Simulation summary

compound, system, functional, remark, result
Al replacing Ti in the TiN(001) / a-Ta₂O₅ / TiN(001) stack with 5.2 O atoms per nm² in excess, "electrode termination layer at interface 1, bonded to 5 N and 1 O atoms, sheet density 8.6×10¹³/cm²", r2SCAN meta-GGA, one site in one model; not checked against measurements, "E_f at the electrode Fermi level, relative to fcc Al and hcp Ti 1.71 eV"
SiMe3(NMe2) adsorbed on bare rutile TiO2(110), "not dissociated, surface concentration 0.87E14 cm-2", HSE06-D3//r2SCAN+rVV10, not checked against measurements; depends on the slab's thickness, adsorption energy E_ads (negative = exothermic) -1.31 eV
the reaction cyclo[C(CHCH)CHCHCHCHCH]* → cyclo[C(CHCH)CCHCHCHCH]* + H* on Ru(10-15), -, optB88-vdW//rev-vdW-DF2, the same calculation in rev-vdW-DF2 missed its lab check, activation barrier relative to the adsorbed reactant 0.84 eV
"layered hexagonal Ga₀.₇₅Sc₀.₂₅N doped with 8.33 cat% Gd, held flat", "fully relaxed Ga₃₂Sc₁₂Gd₄N₄₈ supercell, one special quasi-random structure", HSE06 on r2SCAN+rVV10 geometries, not checked against measurements, E − Ewz 236.8 meV per formula unit